DFT results

a •Al≡N3 dangling bond with an added H, near the interface of Si3N4 on polar-face Al0.25Ga0.75N (depth 0.7 Å in Al0.25Ga0.75N from interface 1 between metal-polar (0001) Al0.25Ga0.75N and Si3N4) was studied in DFT-HSE06 (remark: one site in one model; a lower structure may be missing; not checked against measurements), where its BE w.r.t. free H atom (positive = bound, midgap E_F in Al0.25Ga0.75N) equals 2.26 eV and its H binding energy E_b (free-atom reference, positive if bound, E_F at the Al0.25Ga0.75N CBM) equals 3.60 eV.

N on C's site with added H near the interface of nitrided SiO2 on the polar faces of 4H-SiC (depth 6.4 Å into 4H-SiC measured from interface 1, the (0001) Si face of 4H-SiC facing nitrided SiO2) was studied in DFT-HSE06 (remark: one site in one model; the passivant doesn't stay bonded at the defect; not checked against measurements), where its E_bind of H (isolated-atom reference, positive = stable against loss of the atom), same charge +1 with and without the atom equals -0.63 eV.

Within DFT-HSE06, the H-decorated V_Ga near the Al2O3/GaN(0001) interface (interface 1 (Al2O3 on Ga-polar GaN(0001)), 0.8 Å into the GaN) (remark: one site in one model; a broken-symmetry spin state; not checked against measurements) is found to have an E_bind of H (isolated-atom reference, positive = stable against loss of the atom), same charge 0 with and without the atom of 4.90 eV.

Within DFT-HSE06, B on Si's site with added H near the interface of pseudomorphic Si0.75Ge0.25 on Si(001) (7.5 Å into the Si from interface 1) (remark: one site in one model; not checked against measurements) is found to have an energy released on binding a free H atom when E_F lies at the top of the Si0.75Ge0.25 valence band of 2.00 eV, a BE w.r.t. free H atom (positive = bound, midgap E_F in Si0.75Ge0.25) of 1.54 eV and a H binding energy E_b (free-atom reference, positive if bound, E_F at the Si0.75Ge0.25 CBM) of 1.09 eV.

Within DFT-HSE06, C_O+H near the a-SiO2/a-InGaZnO4 interface (model 2) (at a depth of 1.9 Å in amorphous InGaZnO4 from interface 1) (remark: one site in one model; includes a wider rearrangement of the stack; an unsure charge correction; not checked against measurements) is found to have an E_bind of H (isolated-atom reference, positive = stable against loss of the atom), same charge +4 with and without the atom of 1.20 eV.

N on O's site with added H near the interface of amorphous HfO2 on amorphous In3GaZn2O8 (0.5 Å into the amorphous In3GaZn2O8 from interface 1) was studied in HISS (remark: one site in one model; includes a wider rearrangement of the stack; its depth differs with its charge; the passivant doesn't stay bonded at the defect; a nearby site is lower; a lower state of another sort isn't counted; not checked against measurements), where its E_bind of H (isolated-atom reference, positive = stable against loss of the atom), same charge +4 with and without the atom equals 3.66 eV.

aluminum vacancy with incorporated hydrogen near the interface between amorphous Al2O3 and the amorphous InGaZnO4 beneath it (at a depth of 1.8 Å in amorphous Al2O3 from interface 1) was studied in DFT-r2SCAN (remark: one site in one model; the passivant doesn't stay bonded at the defect; its depth differs with its charge; not checked against measurements), where its E_bind of H (isolated-atom reference, positive = stable against loss of the atom), same charge 0 with and without the atom equals 5.55 eV and its binding energy E_b referenced to an isolated H atom, positive for a bound state, for the Fermi level at the valence band maximum of amorphous InGaZnO4 equals 5.55 eV.

Within DFT-r2SCAN, a Si dangling bond (backed by two Si and one O) with added H near the interface of Al-doped HfO2/SiO2 on Si(001) (0.6 Å into the Si from interface 1, the upper (001) face of Si against SiO2) (remark: one site in one model; a lower structure may be missing; the same calculation in HSE06 missed its lab check) is found to have an E_bind of H (isolated-atom reference, positive = stable against loss of the atom), same charge 0 with and without the atom of 3.64 eV, a H binding energy with respect to the isolated atom, Fermi energy at the valence-band edge of Si (positive if binding is favourable) of 3.57 eV, an E_b vs. free H atom (E_F at Si midgap, positive if bound) of 3.64 eV and a binding energy E_b with respect to a free H atom (E_F at the Si CBM, E_b > 0 if bound) of 3.64 eV.